[r2SCAN meta-GGA] rhombohedral Cd3ZnSeTe3 (R3m), -2.25% biaxial strain in the (10-10) plane (remark: without LO-TO splitting): highest Γ-point phonon frequency = 220 cm-1
[r²SCAN+D3(BJ)] TiTe3 (P21/m): mean separation ⟨d⟩ between tellurium and its 3 closest neighbors = 2.845 Å